Calculated properties

r2SCAN+rVV10 predicts that La₄BiSe₃ (space group #139) has a B_0 of 68 GPa.

DFT (r2SCAN) predicts that V6FeRh (space group Cmmm) has a B_0 of 174 GPa.

DFT (r2SCAN) predicts that RhPdGe (space group #62) has a B_0 of 178 GPa.

r2SCAN+rVV10 predicts that AuSbTe₄ (space group #12) has a B_0 of 31 GPa.

DFT (r2SCAN) predicts that K₂Sn(BO₃)₂ (space group #166) has a B_0 of 85 GPa.

r2SCAN+rVV10 predicts that Y₃In₃TiS₈ (space group #166) has a B_0 of 41 GPa.

DFT (r2SCAN) gives HoNi₄Cd (space group #216) a B_0 of 149 GPa.

DFT (r2SCAN) gives MgAl₁₁ (space group #191) a B_0 of 80 GPa.